DFT results

crystal  system  method  remark  result
bilayer of GaSe-type GaInTe2 (Te-Ga-In-Te from the bottom) sliding from AbbA BaaB to AbbA CbbC stacking  atomic planes listed from the bottom, A/B/C for anions and a/b/c for cations  r2SCAN+rVV10  not checked against measurements  sliding barrier out of AbbA CbbC stacking 18.86 meV per unit cell
bilayer of α-In2Se3-type Al2Se3 (fourfold side down) on α-In2Se3-type Al2Se3 (fourfold side up) sliding from AcBbA BaAcB to AcBbA CbBaC stacking  atomic planes listed from the bottom, A/B/C for anions and a/b/c for cations  optB86b-vdW  not checked against measurements; sensitive to the choice of valence shells; a change to the β form may be easier than sliding  sliding barrier (out of AcBbA CbBaC stacking) 16.05 meV per unit cell; sliding barrier per area (out of AcBbA CbBaC stacking) 1.310 meV/Å²; sliding barrier (out of AcBbA BaAcB stacking) 12.19 meV per unit cell
bilayer of MoSiGeN4 (N-Si-N-Mo-N-Ge-N from the bottom) sliding from AbBcBbA BaAcAaB to AbBcBbA CbBaBbC stacking  atomic planes listed from the bottom, A/B/C for anions and a/b/c for cations  r2SCAN+rVV10  not checked against measurements  sliding barrier (out of AbBcBbA CbBaBbC stacking) 1.15 meV per unit cell; peak interlayer shear stress (out of AbBcBbA BaAcAaB stacking) 1234 MPa
parallel MoSi2N4 bilayer sliding from AbBcBbA BcCaCcB to AbBcBbA CaAbAaC stacking  out-of-plane pressure of 2 GPa, stacking labeled bottom to top, anions in uppercase  rev-vdW-DF2  not checked against measurements; this method probably binds layers somewhat too strongly  interlayer slip barrier 18.45 meV per unit cell; lateral sliding barrier divided by the in-plane cell area 2.527 meV Å⁻²